Fe2P-type Mn2P (P-62m)
functional: DFT-r2SCAN
shear elastic modulus: 87 GPa
E-modulus: 207 GPa

cubic SrCl2, (111)-oriented surface
functional: DFT-r2SCAN
ionization potential: 7.55 eV

SmCuAl (P-62m), wavelength: 555, thickness: 10
functional: DFT-PBEsol
lowest of the three principal plasma energies: 2.33 eV
Ep,mid/Ep,max of the three principal plasma energies: 0.66
reflectivity at 555 nm: 57 %
Q_LSP (−ε′/ε″) at 555 nm: 0.17
CIE 1976 lightness (L*): 80
colour coordinate a*: 0.00

Sc2TeS2 (Immm)
functional: DFT-HSE06
computed direct gap Eg^dir: 2.19 eV
computed band gap with SOC: 1.56 eV
ρ: 3.72 g/cm3
energy above the convex hull of competing phases: 26 meV/atom